Simulation summary

With DFT-r2SCAN, we obtain for a (1 0 1)-oriented surface of niobium vanadium oxide (NbV2O6) in No. 136 a work function of 5.22 eV.
Calculations on a (0 2 1)-oriented surface of scandium zirconium oxide (Sc2ZrO) in No. 65 with DFT-r2SCAN yield a work function of 3.17 eV.
With DFT-r2SCAN, we obtain for the (1 0 7) intermetallic Ta4PtZn2 surface in No. 139 a work function of 4.52 eV.
Calculations on a (0 0 1)-oriented surface of barium rhodium hydride (Ba2RhH2) in No. 139 with r²SCAN+rVV10 yield a work function of 2.71 eV.
With DFT-r2SCAN, we obtain for the (1 1 2) intermetallic MgAu2 surface in No. 139 a work function of 4.20 eV.
Calculations on the (0 1 3) intermetallic La2Au surface in No. 62 with DFT-PBEsol yield a work function of 3.00 eV.
Calculations on the (2 3 1) intermetallic LiPd4 surface in No. 87 with DFT-r2SCAN yield a work function of 4.41 eV.
Calculations on the (2 1 0) half-Heusler TiRhSn surface with DFT-r2SCAN yield a work function of 4.36 eV.
With DFT-r2SCAN, we obtain for a (11-20)-oriented surface of sudburyite (PdSb) a work function of 4.75 eV.
Calculations on a (1 1 2)-oriented surface of hafnium titanium antimonide (HfTiSb) in No. 139 with DFT-r2SCAN yield a work function of 4.01 eV.
Calculations on the (01-18) intermetallic Sc2HfWOs4 surface in No. 166 with DFT-r2SCAN yield a work function of 4.46 eV.
Calculations on the (11-20) intermetallic Zr2VAl3 surface in No. 166 with DFT-r2SCAN yield a work function of 4.21 eV.